DFT results

Formula & Space group & Functional & Formation energy [eV/atom] \\
\hline
Ba2HfSe4 & P21/m & DFT (r2SCAN) & -2.01 \\